We ran DFT (r2SCAN) on defect complex of an oxygen vacancy and an added nitrogen atom near the a-SiO$_{2}$/a-InGaZnO$_{4}$ heterointerface (0.7 Å from interface 2 on the amorphous InGaZnO$_{4}$ side) (remark: one site in one model; shallow levels aren't counted) and found that its stable charge state q at E$_{F}$ = E$_{V}$ (amorphous InGaZnO$_{4}$) is 2 e and its defect charge state with the Fermi level at the conduction band edge of amorphous InGaZnO$_{4}$ is -1 e.